Calculations on H_i defect in amorphous In-Ga-Zn oxide, cation ratio In:Ga:Zn = 2:3:1 (site mean) with HSE06 (relaxed in HSE06) (remark: a learned potential made the glass; not checked against measurements; only 13 of 32 sites gave a value; in r2SCAN it would probably ionise first at some sites; a larger cell would probably lower r2SCAN's barrier at some sites) yield a minimum barrier for a single hop converting M–H to hydroxyl, q = -1 of 1.15 eV.

With HSE06 (relaxed in HSE06), we obtain for H_i in amorphous InGaZnO₄ (site mean) (remark: a learned potential made the glass; not checked against measurements; in r2SCAN it would probably ionise first at some sites) a lowest saddle-point energy relative to the initial site for one H hop between metals, q = -1 of 0.80 eV.

With hybrid DFT (HSE06), we obtain for V_O containing one H in amorphous In_1Ga_4Zn_1O_x (mean over the 3 sites having 2 Ga and 1 Zn as neighbours) (remark: a learned potential made the glass; not checked against measurements) a minimum barrier for a single hop converting M–H to hydroxyl, q = +1 of 1.14 eV and a lowest saddle-point energy relative to the initial site for one H hop between metals, q = +1 of 2.40 eV.

With HISS, we obtain for H interstitial in an amorphous In-Ga mixed oxide (In:Ga = 2:1 by moles of metal) (site mean) (remark: a learned potential made the glass; not checked against measurements; only 12 of 32 sites gave a value; in r2SCAN it would probably ionise first at some sites; a larger cell would probably lower r2SCAN's barrier at most sites) a minimum barrier for a single hop converting M–H to hydroxyl, q = -1 of 1.49 eV.

With HISS, we obtain for one H sitting in an O vacancy of amorphous In-Zn oxide having In:Zn = 1:1 (site mean) (remark: a learned potential made the glass; not checked against measurements; only 9 of 21 sites gave a value; in r2SCAN it would probably ionise first at some sites) a lowest saddle-point energy relative to the initial site for one H hop between metals, q = +1 of 1.47 eV.

Calculations on V_O defect in amorphous Ga-Zn oxide, Ga/Zn = 1/2 (mean over 9 sampled sites, local environment of O: 1 Ga + 2 Zn) with hybrid DFT (HSE06) (remark: a learned potential made the glass; not checked against measurements) yield a lowest single-hop vacancy migration barrier, charge +2 of 0.86 eV.

With hybrid DFT (HSE06), we obtain for V_O defect in amorphous In-Ga oxide, In/Ga = 3/1 (mean over 4 sampled sites, local environment of O: 2 In + 2 Ga) (remark: a learned potential made the glass; not checked against measurements) a lowest single-hop vacancy migration barrier, charge +2 of 0.38 eV.

Calculations on H_i defect in amorphous In-Ga-Zn oxide, cation ratio In:Ga:Zn = 1:3:2 (mean over the 6 sites having 1 In and 1 Zn as neighbours) with hybrid DFT (HSE06) (remark: a learned potential made the glass; not checked against measurements; in r2SCAN it would probably ionise first at some sites; a larger cell would probably lower r2SCAN's barrier at some sites) yield a minimum barrier for a single hop converting M–H to hydroxyl, q = -1 of 1.02 eV.

With hybrid DFT (HSE06), we obtain for H_i defect in amorphous In-Ga-Zn oxide, cation ratio In:Ga:Zn = 3:1:2 (mean over the 4 sites having 1 In and 1 Ga as neighbours) (remark: a learned potential made the glass; not checked against measurements; in r2SCAN it would probably ionise first at some sites) a lowest saddle-point energy relative to the initial site for one H hop between metals, q = -1 of 0.69 eV.

With hybrid DFT (HSE06), we obtain for V_O containing one H in amorphous In_5Ga_1Zn_6O_x (site mean) (remark: a learned potential made the glass; not checked against measurements; in r2SCAN it would probably ionise first at some sites) a minimum barrier for a single hop converting M–H to hydroxyl, q = +1 of 1.14 eV and a lowest saddle-point energy relative to the initial site for one H hop between metals, q = +1 of 1.37 eV.

With hybrid DFT (HSE06), we obtain for one H sitting in an O vacancy of amorphous Ga-Zn oxide having Ga:Zn = 5:1 (mean of 17 sites, each with 3 Ga nearest neighbours) (remark: a learned potential made the glass; not checked against measurements) a minimum barrier for a single hop converting M–H to hydroxyl, q = +1 of 1.20 eV.

With hybrid DFT (HSE06), we obtain for H interstitial in an amorphous In-Ga mixed oxide (In:Ga = 1:1 by moles of metal) (averaged over 8 sites with the hydroxyl O coordinated by 1 In and 1 Ga) (remark: a learned potential made the glass; not checked against measurements) a smallest single-jump barrier for the proton to move to another O, charge +1 of 0.81 eV.

Calculations on a V_O+2H complex in a-InGaZnO (In:Ga:Zn = 4:2:3) (site mean) with HISS (remark: a learned potential made the glass; not checked against measurements; in r2SCAN it would probably ionise first at some sites; a larger cell would probably lower r2SCAN's barrier at most sites) yield a minimum activation barrier for one-step recombination of two metal-bound H into H₂ at charge 0 of 1.70 eV.

With hybrid DFT (HSE06), we obtain for an O vacancy holding one H in amorphous In-Ga-Zn oxide (In:Ga:Zn = 1:1:2) (mean over 4 sites with 2 In + 2 Zn around the site) (remark: a learned potential made the glass; not checked against measurements) a minimum barrier for a single hop converting M–H to hydroxyl, q = +1 of 1.29 eV.

Calculations on an O vacancy holding two H in amorphous In-Zn oxide (In:Zn = 1:3) (mean over sites) with HISS (remark: a learned potential made the glass; not checked against measurements; in r2SCAN it would probably ionise first at some sites; a larger cell would probably lower r2SCAN's barrier at most sites) yield a minimum activation barrier for one-step recombination of two metal-bound H into H₂ at charge 0 of 1.46 eV.

Calculations on interstitial H in amorphous In-Ga oxide (In:Ga = 1:2) (mean over 6 sites with 2 In around the site) with hybrid DFT (HSE06) (remark: a learned potential made the glass; not checked against measurements; in r2SCAN it would probably ionise first at some sites) yield a lowest saddle-point energy relative to the initial site for one H hop between metals, q = -1 of 0.84 eV.

Calculations on H_i defect in amorphous In-Ga-Zn oxide, cation ratio In:Ga:Zn = 4:1:1 (site mean) with hybrid DFT (HSE06) (remark: a learned potential made the glass; not checked against measurements; in r2SCAN it would probably ionise first at some sites) yield a lowest saddle-point energy relative to the initial site for one H hop between metals, q = -1 of 0.88 eV.

With HISS, we obtain for H_i defect in amorphous In-Ga-Zn oxide, cation ratio In:Ga:Zn = 3:1:1 (site mean) (remark: a learned potential made the glass; not checked against measurements; only 6 of 32 sites gave a value; a larger cell would probably lower r2SCAN's barrier at most sites) a minimum barrier for a single hop converting M–H to hydroxyl, q = -1 of 0.92 eV.

Calculations on interstitial H in amorphous In-Ga-Zn oxide (In:Ga:Zn = 2:1:3) (mean over 3 sites with 1 In + 1 Zn around the site) with hybrid DFT (HSE06) (remark: a learned potential made the glass; not checked against measurements; in r2SCAN it would probably ionise first at some sites) yield a lowest saddle-point energy relative to the initial site for one H hop between metals, q = -1 of 0.63 eV.

Calculations on V_O defect in amorphous In-Zn oxide, In/Zn = 1/5 (site mean) with HISS (remark: a learned potential made the glass; not checked against measurements; only 5 of 24 sites gave a value; in r2SCAN it would probably ionise first at most sites; a larger cell would probably lower r2SCAN's barrier at most sites) yield a lowest single-hop vacancy migration barrier, charge 0 of 1.43 eV.

With HSE06 (relaxed in HSE06), we obtain for H_i defect in amorphous In-Ga-Zn oxide, cation ratio In:Ga:Zn = 2:1:1 (site mean) (remark: a learned potential made the glass; not checked against measurements) a smallest single-jump barrier for the proton to move to another O, charge +1 of 0.73 eV.

Calculations on an O vacancy holding two H in amorphous In-Ga-Zn oxide (In:Ga:Zn = 10:1:1) (mean over sites) with HISS (remark: a learned potential made the glass; not checked against measurements; a larger cell would probably lower r2SCAN's barrier at most sites) yield a minimum activation barrier for one-step recombination of two metal-bound H into H₂ at charge 0 of 1.47 eV.

Calculations on a V_O+2H complex in a-InGaZnO (In:Ga:Zn = 5:1:3) (site mean) with DD-PBE0 (remark: a learned potential made the glass; not checked against measurements; a larger cell would probably lower r2SCAN's barrier at most sites) yield a metal-to-oxygen transfer barrier for one of two metal-bound H (lowest single hop, giving M–H and OH, charge state 0) of 1.38 eV and a minimum activation barrier for one-step recombination of two metal-bound H into H₂ at charge 0 of 1.17 eV.

Calculations on a V_O+2H complex in a-InGaZnO (In:Ga:Zn = 1:2:1) (site mean) with DD-PBE0 (remark: a learned potential made the glass; not checked against measurements) yield a metal-to-oxygen transfer barrier for one of two metal-bound H (lowest single hop, giving M–H and OH, charge state 0) of 1.21 eV and a lowest saddle-point energy relative to the initial site for one H hop between metals, q = 0 of 0.68 eV.

With DFT (r2SCAN), we obtain for a V_O+2H complex in a-InGaZnO (In:Ga:Zn = 1:3:6) (site mean) (remark: a learned potential made the glass; not checked against measurements) a metal-to-oxygen transfer barrier for one of two metal-bound H (lowest single hop, giving M–H and OH, charge state 0) of 1.16 eV and a lowest saddle-point energy relative to the initial site for one H hop between metals, q = 0 of 0.75 eV.

Calculations on oxygen vacancy in amorphous In–Ga–Zn–O (In:Ga:Zn = 3:2:1) (site mean) with HSE06 (relaxed in HSE06) (remark: a learned potential made the glass; not checked against measurements) yield a lowest single-hop vacancy migration barrier, charge +2 of 0.63 eV.

Calculations on one H sitting in an O vacancy of amorphous Ga-Zn oxide having Ga:Zn = 1:5 (site mean) with HISS (remark: a learned potential made the glass; not checked against measurements) yield a minimum barrier for a single hop converting M–H to hydroxyl, q = +1 of 1.62 eV and a lowest saddle-point energy relative to the initial site for one H hop between metals, q = +1 of 1.64 eV.

With hybrid DFT (HSE06), we obtain for one H sitting in an O vacancy of amorphous Ga-Zn oxide having Ga:Zn = 2:1 (site mean) (remark: a learned potential made the glass; not checked against measurements) a minimum barrier for a single hop converting M–H to hydroxyl, q = +1 of 1.37 eV and a lowest saddle-point energy relative to the initial site for one H hop between metals, q = +1 of 1.86 eV.

Calculations on a V_O+2H complex in a-InGaZnO (In:Ga:Zn = 2:1:2) (site mean) with HISS (remark: a learned potential made the glass; not checked against measurements) yield a lowest saddle-point energy relative to the initial site for one H hop between metals, q = 0 of 0.61 eV.